Th5AsSe4 in Immm, (010) surface by r²SCAN → surface energy per unit area 0.68 J/m²